Calculated properties

Calculations on orthorhombic ZnHg2CdTeS3 [Amm2] with B1WC yield a computed band gap Eg of 0.9 eV.

Calculations on trigonal HgCd5S4Se2 [P3m1] with PBEsol (remark: without LO-TO splitting) yield an ω_max(Γ) of 290 cm^-1.

With PET-MAD-S 1.6 (machine-learned potential), we obtain for AlV2C MAX phase (+4.5% uniaxial strain along [1-100]) a total energy per atom referenced to zero strain of 19.18 meV atom⁻¹ and a tension-positive uniaxial stress of 11.10 GPa.

With PBEsol, we obtain for Co4AlIn2Ge [Pmmm] (+4.5% biaxial strain in the (001) plane, other dimensions held) a magnetic moment of 0.3 Bohr magnetons per atom.

Calculations on rhombohedral MnCr3Hf2 [R-3m] (+2.4% uniaxial strain along [11-20]) with PBEsol (remark: without LO-TO splitting) yield an ω_max(Γ) of 356 cm^-1.

With TM, we obtain for NbPt2Zn3 [P4/mmm] a density of states within about 0.2 eV of the Fermi energy of 0.324 states/eV per atom.

Calculations on tetragonal WMo5 [P4/mmm] with PET-OMat-S (machine-learned potential) yield a mean atomic volume of 16 Å^3/atom.

Calculations on rhombohedral PtLa2S [R-3m] (on the lattice of La2PtSe) with r2SCAN yield a nearest-neighbor distance averaged over all atoms of 3.036 Å and a mean distance between the sulfur site and the 6 closest atoms of 3.125 Å.

Calculations on monoclinic Zr2HfCa3N6 [C2/m] with PBEsol yield a bulk modulus B of 177 GPa.

With PBEsol, we obtain for rutile VO2 [P42/mnm] (-1% uniaxial strain along [110]) a density of states within about 0.2 eV of the Fermi energy of 0.496 states/eV per atom, an electron spin polarization in an energy window around EF of 84.72 %, a largest on-site spin moment of 0.870 μ_B, a total energy per atom referenced to zero strain of 1.439 meV atom⁻¹ and a tension-positive uniaxial stress of -4.876 GPa.

With HSEsol, we obtain for monoclinic Pt10TaHf [C2/m] (-3% biaxial strain in the (001) plane) (remark: doubtful) a total energy per atom referenced to zero strain of 27.52 meV atom⁻¹.

With r2SCAN, we obtain for tetragonal CuNiMo [I4mm] a density of states within about 0.2 eV of the Fermi energy of 0.636 states/eV per atom and a mean Fermi speed of 4.657 10⁵ m/s.